Calculations on a surface Si atom (bonded to 4 N; 3.6 Å below the adsorbate-free surface's top heavy atom) beside intact adsorbed BuNH2 on amorphous Si3N4 with areal densities of 4.3 × 10¹⁴ NH2/cm² and 4.3 × 10¹⁴ NH/cm² (areal coverage of 0.86 per square nanometer) with r2SCAN+rVV10 (remark: one small patch, and a learned potential made the glass; the surface is metastable, as it has a lower form; a bond of the surface opens) yield a smallest bond length d(Si–N) of 1.73 Å and a length of the longest silicon–nitrogen bond of 1.77 Å.